Calculated properties

Formula; Case; Theory; Remark; Result
amorphous HfO2 with 6.7 OH per 100 Å² of surface; reaction OH* + FC6H4NH2 → C6H5FN* + H2O, 1.19 nm² periodic slab model; HSE06-D3(BJ)//r2SCAN+rVV10; "r2SCAN+rVV10 missed its lab check on barriers; a lower path may exist; one patch of a glass that a learned potential made"; "transition-state energy relative to the adsorbed state 1.09 eV; apparent barrier (transition state vs. separated reactants) -0.45 eV"
germanium-doped ZrO2, monoclinic P21/c polymorph, 12.5% cation-site doping; relaxed lattice parameters and positions (zero stress), one Zr28Ge4O64 SQS, no configurational averaging; LDA; "not checked against measurements; the monoclinic phase is strongly distorted"; "min(apc, bpc, cpc) 5.059 Å; intermediate pseudocubic lattice constant 5.078 Å; longest edge of the pseudocubic cell 5.288 Å"
cleavage of chlorine from surface-bound SiCl2I2, with SiClI2 and Cl both staying adsorbed, on tetragonal MoSi2(112) terminated by silicon; -; RPBE//rev-vdW-DF2; "not checked against measurements; an adsorbate has partly split"; reaction energy with each species adsorbed separately -1.21 eV
gas-phase dissociative electron attachment e⁻ + Zn(iPr)2 → Zn(iPr)⁻ + iPr; -; ωB97M-V//ωB97X-D3(BJ); not checked against measurements; thermochemical onset at 0 K 1.72 eV
adsorbate-free Si(001)-(2x1); band of the wag of BH2 bonded to Si (one mode per cell) at the reacting site after the step BH3(g) → BH2* + H* (at the two atoms of one dimer (bare Si and bare Si)), slab model with a cell area of 2.4 nm²; rev-vdW-DF2; "not checked against measurements; the product may have lower forms"; integrated IR absorption intensity per cell, polarised along the surface normal 3.7 km/mol
amorphous 2:1:1 indium-gallium-zinc oxide; "O atom (bonded to 1 In, 1 Ga and 1 Zn; 2.67 Å from the defect) at interstitial H (charge -1; as a hydroxyl; nearest metals Ga at 2.4 Å, In at 2.7 Å, In at 2.9 Å, Zn at 2.9 Å and In at 3.1 Å)"; r2SCAN; "not checked against measurements; a learned potential made the glass; the structure isn't a minimum in HSE06; it may ionize in a larger cell; metals trap two of the electrons, and in HSE06 such forms are almost never as stable as charge +1; includes a lasting rearrangement of the glass; without the cell's charged background, about 0.2 eV higher per unit of positive charge; with the core hole its sign may differ"; "O 1s BE shift (initial state only) vs. mean O BE of the defect-free film -0.47 eV; initial-state contribution to the O 1s binding energy shift, referenced to the same atom with no defect present -0.35 eV"
amorphous In-Ga-Zn oxide (In:Ga:Zn = 2:2:1); "Ga atom (bonded to 4 O; 3.94 Å from the defect) at interstitial H (charge -1; as a hydroxyl; nearest metals Zn at 2.5 Å, In at 2.6 Å, In at 2.6 Å, Zn at 2.9 Å and Ga at 3.0 Å)"; r2SCAN; "not checked against measurements; a learned potential made the glass; metals trap two of the electrons, and in HSE06 such forms are almost never as stable as charge +1; includes a lasting rearrangement of the glass; without the cell's charged background, about 0.2 eV higher per unit of positive charge; with the core hole its sign may differ"; "Ga 1s BE shift (initial state only) vs. mean Ga BE of the defect-free film 0.00 eV; initial-state contribution to the Ga 1s binding energy shift, referenced to the same atom with no defect present -0.10 eV"
Al0.67Sc0.33N in the flat-layer P6_3/mmc-type hexagonal structure (planarity imposed), cation sites 6.25% occupied by Si and 2.08% vacant for charge neutrality; relaxed lattice parameters and positions (zero stress), one Al28Sc16Si3N48 SQS, no configurational averaging; HSE06 on r2SCAN+rVV10 geometries; not checked against measurements; total energy difference with respect to the wurtzite phase 109.4 meV per formula unit
zinc-blende boron nitride; titanium substitutional on boron, charge +1, atom: B with 4 N at 1.53 to 1.57 Å, 2.6 Å from the defect; r2SCAN; -; "B Bader charge q (ground state) 2.20 e; change in B Bader charge relative to the perfect crystal 0.01 e"
corundum (alumina); chlorine substitutional on oxygen, 1E20 defects/cc, defect charge +1, free-carrier scattering off; HSE06 (partly with r2SCAN force constants) + T-matrix and Boltzmann transport; "the same calculation in r2SCAN missed its lab check on dopants that give free carriers; the defect's scattering is probably a little low"; "average defect scattering rate of 2 THz phonons from the force-constant difference alone 0.27 ns⁻¹; average defect scattering rate of 3 THz phonons from the force-constant difference alone 1.5 ns⁻¹; average defect scattering rate of 4 THz phonons from the force-constant difference alone 5.2 ns⁻¹; average defect scattering rate of 6 THz phonons from the force-constant difference alone 63 ns⁻¹; average defect scattering rate of 8 THz phonons from the force-constant difference alone 120 ns⁻¹; average defect scattering rate of 12 THz phonons from the force-constant difference alone 150 ns⁻¹"
gas-phase dissociative ionization e⁻ + TeMe(NCO) → Te(NCO)⁺ + CH3 + 2 e⁻; -; B2GP-PLYP-D3(BJ)//ωB97X-D3(BJ); not checked against measurements; thermochemical onset at 0 K 10.85 eV
reduced-density amorphous InGaZnO4 (ρ = 5.24 g cm⁻³); O atom (bonded to 1 Ga and 3 Zn at 1.82 to 2.09 Å), pristine, quenched model 4; LAK on r2SCAN geometries; "such values missed their lab check; a learned potential made the glass"; ¹⁷O C_Q -2.76 MHz
tetragonal trinickel phosphide; -; r2SCAN+rVV10//rev-vdW-DF2; not checked against measurements; "free energy of formation from the elements (solid Ni + black phosphorus) at 200 °C, harmonic approximation -0.450 eV/atom; free energy of formation from the elements (solid Ni + black phosphorus) at 300 °C, harmonic approximation -0.451 eV/atom; free energy of formation from the elements (solid Ni + black phosphorus) at 400 °C, harmonic approximation -0.452 eV/atom"
clean TiSi2(001) with the C54 structure; "reaction MoO2(acac)2 → MoO(acac)2* + O* (with further changes of bonds; MoO2(acac)2 = bis(acetylacetonato)dioxomolybdenum), 1.57 nm² periodic slab model"; r2SCAN+rVV10; "other bonds change too; the slab has a lower form"; "dTS(Mo–O) of the bond cleaved in the reaction 2.67 Å; lower bound on the magnitude of the imaginary vibrational frequency at the transition state 77 cm-1; ΔE_ZPE of the transition state with respect to the isolated reactants -0.01 eV"
slab model of the orthorhombic Pca21 ZrO2 (110) surface (free-standing, 8 cation layers); polarization along c, NH3 adsorbed on both sides, 3 per side per 37 Å² surface cell; r2SCAN+rVV10; "not checked against measurements; some molecules are loosely bound and turn easily; sensitive to the arrangement of H; the k-mesh can miss a band edge"; "mean IE of the two faces 5.24 eV; electron affinity referenced to the mean vacuum level of the two surfaces 0.96 eV; theoretical E_gap (counting any surface states) 4.28 eV"
substitutional S on Si sites at the Σ11 (113)[1-10] symmetric tilt grain boundary of fluorite-type NiSi2; Si substitutional site, 1.3 Å off the boundary plane, 1 solute/0.72 nm²; r2SCAN; not checked against measurements; segregation energy relative to a substitutional site in bulk NiSi2 (negative = favorable segregation) -0.32 eV